| compound | space group | theory | remark | result |
|---|---|---|---|---|
| C8H6Br2HgN4 | No. 14 | hybrid DFT (HSE06) | - | computed minimum direct energy gap 3.17 eV; computed fundamental gap including spin–orbit effects 3.09 eV; computed direct gap Eg,dir with spin-orbit coupling included 3.13 eV |
| ZnTa2(P2O7)3 | No. 14 | hybrid DFT (HSE06) | - | computed minimum direct energy gap 5.20 eV; computed fundamental gap including spin–orbit effects 5.10 eV; computed direct gap Eg,dir with spin-orbit coupling included 5.10 eV |
| Rb2NiWS4 | No. 70 | hybrid DFT (HSE06) | - | computed minimum direct energy gap 1.95 eV; computed fundamental gap including spin–orbit effects 1.58 eV; computed direct gap Eg,dir with spin-orbit coupling included 1.94 eV |
| LiIrF5 | No. 15 | hybrid DFT (HSE06) | - | computed minimum direct energy gap 2.31 eV |
| CeAc2CrO6 | No. 225 | hybrid DFT (HSE06) | - | computed minimum direct energy gap 0.98 eV |
| ordered Cs0.5K1.5TlBr3 | No. 12 | hybrid DFT (HSE06) | - | computed minimum direct energy gap 4.54 eV; computed fundamental gap including spin–orbit effects 4.27 eV; computed direct gap Eg,dir with spin-orbit coupling included 4.27 eV |
| RbUGeO5 | No. 15 | r2SCAN+U | - | computed minimum direct energy gap 2.44 eV; computed fundamental gap including spin–orbit effects 2.19 eV |
| LiNdTi2O6 | No. 26 | hybrid DFT (HSE06) | 4f levels left out | computed minimum direct energy gap 4.81 eV |